DFT results

crystal & symmetry & case & method & remark & surface energy γ [J/m²] \\
\hline
(10-11) CaIr$_2$O$_6$ surface & P-31m, trigonal & 6.6 Å thick film & r²SCAN+D3(BJ)-ATM & doubtful: the cells may be in different spin or electronic states, so their differences needn't come from the stated change & 1.08 \\
Fe2Al & P-3m1 & (0001) surface, 12.7 Å film & MEAM (force field) & - & 1.89 \\
RuIr4 & I4/m & (110) surface, 17.1 Å film & DFT (PBEsol) & - & 3.67 \\
Tl5BiTe4 & C2/m & (110) surface, 8.8 Å film & PET-MAD-S 1.6 (machine-learned potential) & - & 0.24 \\
(010) HfTiNi$_2$ surface & P2$_1$/m, monoclinic & 7.9 Å thick film & HSE06 hybrid DFT & doubtful: it includes the strain energy of another functional's geometry & 2.22 \\
(110) NaTl$_2$AlF$_6$ surface & Fm-3m, cubic & 11.7 Å thick film & r2SCAN meta-GGA & - & 0.39 \\
Au6Cu5In & P2/m & (001) surface, 13.3 Å film & r2SCAN meta-GGA & - & 1.22 \\
(110) AuInSn surface & F-43m, cubic & 11.7 Å thick film & HSE06 hybrid DFT & doubtful: it includes the strain energy of another functional's geometry & 0.56 \\
(001) Ba$_4$AgGe surface & C2/c, monoclinic & 9.2 Å thick film & PET-OMAD-S (machine-learned potential) & - & 0.35 \\
(110) MgHfIr$_2$ surface & Fm-3m, cubic & 8.9 Å thick film & MS1 & doubtful: it includes the strain energy of another functional's geometry & 2.28 \\
Sr4Zn & I4/m & (101) surface, 11.2 Å film & DFT (PBEsol) & - & 0.57 \\
(110) Pt$_8$Pd surface & I4/mmm, tetragonal & 17.6 Å thick film & HSE06 hybrid DFT & doubtful: it includes the strain energy of another functional's geometry & 1.99 \\
Tl2Cu2SnSe4 & Fmm2 & (110) surface, 12.0 Å film & SevenNet-0 (machine-learned potential) & - & 0.08 \\
Ca4IrZn & C2/c & (001) surface, 5.5 Å film & DFT (PBEsol) & - & 0.48 \\
(001) Ir$_2$Rh surface & I4$_1$/amd, tetragonal & 17.2 Å thick film & DFT-LDA & doubtful: it includes the strain energy of another functional's geometry & 3.23 \\
NaAg4Cl5 & I4/mmm & (100) surface, 3.9 Å film & DFT (PBEsol) & - & 0.29 \\
Ti2CoZn & P4/mmm & (110) surface, 8.5 Å film & PET-OMat-S (machine-learned potential) & - & 1.62 \\
(110) Hf$_4$TiZn$_5$ surface & P4/mmm, tetragonal & 6.8 Å thick film & r²SCAN+SOC & doubtful: it includes the strain energy of another functional's geometry & 1.96 \\
Sr2Zn3O5 & Immm & (010) surface, 4.2 Å film & r²SCAN+D3(BJ) & - & 0.99 \\
(001) HfTa$_4$C$_5$ surface & I4/m, tetragonal & 6.7 Å thick film & HSE06 hybrid DFT & doubtful: it includes the strain energy of another functional's geometry & 1.70 \\
(10-10) In$_3$PAs$_2$ surface & P-3m1, trigonal & 10.2 Å thick film & r2SCAN meta-GGA & - & 0.70 \\
(110) GdCu surface & Pm-3m, cubic & 9.7 Å thick film & PBEsol+SOC & - & 1.06 \\
(100) orthorhombic perovskite SmRhO$_3$ surface & - & 8.6 Å thick film & MACE-MPA-0 (machine-learned potential) & - & 1.29 \\
(11-20) Ti$_4$C$_2$SSe surface & P-6m2, hexagonal & 8.0 Å thick film & HSE06 hybrid DFT & doubtful: it includes the strain energy of another functional's geometry & 2.20 \\